Calculated properties

[DD-r2SCANH with spin-orbit coupling] Ti(SeO3)2 (space group Pa-3, no. 205): calculated band gap = 5.2 eV
[DFT-HSE06] GaGeSe (space group P-3m1): calculated band gap = 0.8 eV
[DFT-r2SCAN] SrPt2Si (space group R-3m, no. 166): calculated band gap = 0.0 eV
[DFT-HSE06] B2OS2 (space group Cmc21): calculated band gap = 4.4 eV